Calculated properties

The reaction Zn-O + NH3 → Zn-NH2 + H-O of one molecule with one Zn-O bond in amorphous ZnSnO3 (at one 2.1 Å bond picked as typical, with the attacked Zn bonded to 6 O, and the leaving O to 3 Zn and 1 Sn at angles of 89°, 107° and 148° to the bond, in the product) was studied in r2SCAN+rVV10 (remark: a learned potential made the glass; other bonds change too), where its Bader charge on Zn at the site of attack equals 1.30 e, its Bader effective charge of the departing O atom equals -1.31 e, its QTAIM charge of the molecule's N atom equals -1.33 e and its q_Bader(transferred H) equals 0.66 e.
The reaction Zn-O + HF → Zn-F + H-O of one molecule with one Zn-O bond in amorphous Zn2SiO4 (at one 1.95 Å bond picked as typical, with the attacked Zn bonded to 4 O, and the leaving O to 1 Si and 2 Zn at angles of 109° and 135° to the bond, in the product) was studied in r2SCAN+rVV10 (remark: a learned potential made the glass; other bonds change too; the attacked bond doesn't fully break), where its Bader charge on Zn at the site of attack equals 1.41 e, its Bader effective charge of the departing O atom equals -1.44 e, its QTAIM charge of the molecule's F atom equals -0.76 e and its q_Bader(transferred H) equals 0.66 e.